Computed values

Crystal	System	Functional	Remark	Result
near-interface O vacancy with incorporated NH in model 2 of the a-SiO₂/a-InGaZnO₄ stack	depth in a-InGaZnO₄ = 1.3 Å, relative to interface 2	TASK	one site in one model; the passivant doesn't stay bonded at the defect; the defect moves or rebonds away from this site; includes a wider rearrangement of the stack; an unsure charge correction; the same calculation in HSE06 missed its lab check	ε(+5/0) − E_VBM, a-InGaZnO₄ 1.10 eV
nitrogen substituting for oxygen near the interface of amorphous Al₂O₃ on amorphous InGaZnO₄	within a-Al₂O₃, 5.2 Å beyond interface 2, first shell of 3 Al	TASK	one site in one model; a metastable level in HSE06; includes a wider rearrangement of the stack; not converged with the cell's size; the same calculation in HSE06 missed its lab check	ε(+2/+1) − E_VBM, a-InGaZnO₄ 1.12 eV; ε(+1/0) − E_VBM, a-InGaZnO₄ 1.06 eV
interstitial oxygen near the interface between amorphous HfO₂ and the underlying amorphous InGaZnO₄	depth 1.6 Å in a-InGaZnO₄ from interface 1, coordination: 1 In + 1 O + 1 Zn (q = 0), 1 Hf + 1 In + 1 Zn (q = -2)	HSE06	one site in one model; a metastable level; the glass itself may hold the carrier; this method missed its lab check	ε(0/-1) − E_VBM, a-InGaZnO₄ 2.38 eV; EC − Et (0/-1, a-InGaZnO₄) 0.25 eV; ε(0/-1) − E_VBM, a-HfO₂ 2.12 eV; EC − Et (0/-1, a-HfO₂) 3.43 eV